[r2SCAN+rVV10] α-cristobalite SiO2(101) with a single-silanol density of 4.9 nm⁻², band of the symmetric Si-H stretch of SiH2 bonded to Cl and O (one mode per cell) at the reacting site after the step O-SiMe3* + SiH2Cl2 → O-SiH2Cl* + SiMe3Cl (earlier: SiMe3(NMe2) binds at O-H and loses NMe2 as HNMe2), in-plane cell area of 1.6 nm² (remark: such values missed their lab check in r2SCAN+rVV10; the product may have lower forms): ω_harm = 2265 cm-1, anharmonic frequency (Morse estimate) = 2187 cm-1, ω_harm (D in place of H) = 1619 cm-1
[PBEsol at r2SCAN's lattice] wurtzite zinc oxide, N incorporated on the O sublattice complexed with Cu incorporated on the Zn sublattice, charge -1, C3v symmetry, local vibrational mode: the 2nd highest of 2, degenerate (remark: its lab check passed, but had no case like this; may lie within the host's longitudinal optical band): harmonic vibrational wavenumber = 584 cm-1
[rev-vdW-DF2] hydroxylated α-Al2O3(0001) surface with 15.3 bridging OH groups per nm², band of the Mo-Cl stretch of Cl bonded to Mo (3 modes per cell) at the reacting site after the step O-H* + MoCl5 → O-MoCl4* + HCl, in-plane cell area of 1.4 nm² (remark: such values missed their lab check in r2SCAN+rVV10; the product may have lower forms; less sure, as it couples to atoms that were held): harmonic band position averaged over modes with intensities as weights = 348 cm-1
[PBEsol at r2SCAN's lattice] ZB gallium arsenide, vacancy on the Ga sublattice complexed with B incorporated on the Ga sublattice, charge -1, Cs symmetry, local vibrational mode: the highest of 3, mainly a stretch of As-B: harmonic frequency calculated in the 64-atom host supercell with one k-point = 508 cm-1